DFT results

DD-PBE0 on HSE06 geometries gives Hᵢ-Fᵢ in monoclinic zirconia (charge +1, spin 1/2, about C1 symmetry, nucleus: Zr with 7 O at 2.06 to 2.27 Å, 3.06 Å from the atom with the most spin) (remark: the isotropic part is numerically unsure by about 3 MHz; the isotropic part lacks core polarization) an a_iso(⁹¹Zr) of 3.69 MHz.